First-principles data

rev-vdW-DF2 gives a 2-atom Mo cluster on Si(100)-(2×1), with one H on each dimer atom (lowest form found, including any reaction with the surface) (remark: the same calculation in r2SCAN+rVV10 missed its lab check; an atom lies within the surface; it reacts with the surface, and a lower structure may well be missing) an energy gain per atom on clustering of isolated adatoms (positive if clustering is favorable) of 0.67 eV.

r2SCAN+rVV10 predicts that a 5-atom Au cluster on TiN(111), with a full layer of O in the places of the next N (lowest form found, unreacted with the surface) (remark: this method missed its lab check; a larger cell may hold a lower, longer shape; rests on an intact structure that is metastable against reacting with the surface; an idealized termination) has an energy gain per atom on clustering of isolated adatoms (positive if clustering is favorable) of 1.72 eV, an adatom detachment energy (one atom, final state an isolated adatom) of 2.44 eV and a binding energy relative to separate adsorbed clusters of 3 and 2 atoms (positive if bound) of 1.86 eV.